{"formula": "α-quartz silicon dioxide", "case": "Mg_{Si} defect, charge -2, C2 symmetry, atom: the defect's Mg, with 4 O as neighbours", "xc": "r2SCAN", "on-site force constant along the stiffest axis (all other atoms fixed) [eV/Å²]": 19.2, "second-largest eigenvalue of the single-atom Hessian (all other atoms frozen) [eV/Å²]": 17.2, "on-site IFC (softest axis, other atoms fixed) [eV/Å²]": 16.9}
{"formula": "4H-silicon carbide", "case": "C_{Si}-F_{C}, 4H polytype, charge -1, Cs symmetry, atom: the defect's C, with 3 C as neighbours", "xc": "r2SCAN", "on-site force constant along the stiffest axis (all other atoms fixed) [eV/Å²]": 24.8, "second-largest eigenvalue of the single-atom Hessian (all other atoms frozen) [eV/Å²]": 23.0, "on-site IFC (softest axis, other atoms fixed) [eV/Å²]": 10.6}
{"formula": "diamond cubic Si", "sg": "Fd-3m", "case": "C on Si's site next to interstitial H, charge -1, C3v symmetry, atom: the defect's H, with 1 C as neighbours", "xc": "r2SCAN", "on-site force constant along the stiffest axis (all other atoms fixed) [eV/Å²]": 17.3, "second-largest eigenvalue of the single-atom Hessian (all other atoms frozen) [eV/Å²]": 3.49, "on-site IFC (softest axis, other atoms fixed) [eV/Å²]": 3.47, "harmonic ZPE(H) − ZPE(D) [meV]": 73}